Simulation summary

Crystal & Space group & Functional & Calculated E_g (direct) [eV] \\
\hline
K2Fe2AlGaH12 & C2 & HSE06 & 3.543 \\